{"formula": "Ce2BeAs2Te", "sg": "P-6m2, No. 187", "case": "P = 1.5 GPa", "xc": "PBEsol", "largest single-site spin moment (m_max) [μB]": 0.847}
{"formula": "La2Fe2Zn3Bi", "sg": "Cmcm", "xc": "PBE", "largest single-site spin moment (m_max) [μB]": 2.260}
{"formula": "Ni2Rb4O5", "sg": "P2_1/c, No. 14", "xc": "PBE+U", "largest single-site spin moment (m_max) [μB]": 1.960}
{"formula": "PbFe2SnO6", "sg": "R3", "case": "-2.4% uniaxial strain along [0001]", "xc": "PBEsol", "largest single-site spin moment (m_max) [μB]": 3.653, "strain energy Es [meV/atom]": 3.318, "axial stress under uniaxial loading (tensile positive) [GPa]": -3.476}